r2SCAN meta-GGA run on YRhZn (space group Cmcm) finished: density of states at the Fermi level = 0.51 per eV per atom
r2SCAN meta-GGA run on Co7Sn8 (space group P2/m, No. 10) finished: density of states at the Fermi level = 0.37 per eV per atom
r2SCAN meta-GGA run on Y2Ni4RuGe3 (space group P-4m2) finished: density of states at the Fermi level = 0.56 per eV per atom
r2SCAN meta-GGA run on Ti4Co8Ga3Ge (space group R-3m, No. 166) finished: density of states at the Fermi level = 0.32 per eV per atom
r2SCAN meta-GGA run on Sr2Pt3CuGa4 (space group P-4m2, No. 115) finished: density of states at the Fermi level = 0.44 per eV per atom
r2SCAN meta-GGA run on ScZn2Al (space group P4/mmm) finished: density of states at the Fermi level = 0.58 per eV per atom
r2SCAN meta-GGA run on Sc6Cu5Zn (space group Cmmm, No. 65) finished: density of states at the Fermi level = 0.61 per eV per atom
r2SCAN+rVV10 run on Ca10Bi4O3 (space group I4/mmm, No. 139) finished: density of states at the Fermi level = 0.38 per eV per atom
r2SCAN+rVV10 run on Y2PtSb (space group Amm2, No. 38) finished: density of states at the Fermi level = 0.38 per eV per atom
r2SCAN meta-GGA run on LiLaMg11 (space group C2/m, No. 12) finished: density of states at the Fermi level = 0.38 per eV per atom
r2SCAN meta-GGA run on Sc3Co2Si7 (space group Cmmm) finished: density of states at the Fermi level = 0.49 per eV per atom
r2SCAN meta-GGA run on Y3Mg3Zn8 (space group Immm, No. 71) finished: density of states at the Fermi level = 0.49 per eV per atom
r2SCAN meta-GGA run on Mn7GaN2 (space group P4/mmm, No. 123) finished: density of states at the Fermi level = 0.45 per eV per atom
r2SCAN meta-GGA run on Pd8PtAu3 (space group P-1) finished: density of states at the Fermi level = 1.14 per eV per atom
r2SCAN meta-GGA run on LuAuAl (space group P-62m, No. 189) finished: density of states at the Fermi level = 0.48 per eV per atom
r2SCAN meta-GGA run on Sr2Mg6IrPt (space group Fm-3m, No. 225) finished: density of states at the Fermi level = 0.36 per eV per atom
r2SCAN meta-GGA run on Sc2Re3Al (space group P63/mmc, No. 194) finished: density of states at the Fermi level = 0.62 per eV per atom
r2SCAN meta-GGA run on CaPdSn (space group Pnma) finished: density of states at the Fermi level = 0.37 per eV per atom
r2SCAN meta-GGA run on CaY3Rh8 (space group R3m, No. 160) finished: density of states at the Fermi level = 0.53 per eV per atom
r2SCAN meta-GGA run on Zr2Zn3Al (space group Fmmm) finished: density of states at the Fermi level = 0.44 per eV per atom
r2SCAN+rVV10 run on Ra4Pd (space group P2/m, No. 10) finished: density of states at the Fermi level = 0.57 per eV per atom
r2SCAN+rVV10 run on Sr3Pt2Bi3 (space group Cmcm) finished: density of states at the Fermi level = 0.34 per eV per atom
r2SCAN meta-GGA run on TaPd4Zn5 (space group P4/mmm) finished: density of states at the Fermi level = 0.30 per eV per atom
r2SCAN meta-GGA run on Ni3Cu4Zn (space group C2/m, No. 12) finished: density of states at the Fermi level = 0.55 per eV per atom